Formula  Symmetry  System  Method  Density of states within about 0.4 eV of the Fermi energy [states/eV per atom]
BaSbAs2  C2/m  Bi substituting for Sb, 1 in 8  PBEsol  0.190